r2SCAN+rVV10 gives the etch step *TiF + *O + HF(g) + H2O(g) → *TiF-F + *O-H + H2O(g), where F is shared with Ti (HF splitting its H-F bond over TiF and O, with H2O as the proton's relay) on fluorinated anatase TiO₂(101) (5.2 terminal F nm⁻², 5.2 bridging F nm⁻²) (at a site with one Ti that starts bonded to O at 1.86, O at 1.93, O at 1.93, O at 1.96, O at 2.00 and F at 1.98 Å, 1.16 nm² cell) (remark: the saddle covers only a later part of the step) a Ti-F distance at the transition state (a bond that the reaction forms) of 2.05 Å, a transition-state O-H distance, shorter of the two bonds made of 0.97 Å, an O-H bond length at the saddle point, longer of two new bonds of 1.15 Å, a fluorine–hydrogen separation in the transition state for the bond that breaks of 2.73 Å and an oxygen–hydrogen separation in the transition state for the bond that breaks of 1.30 Å.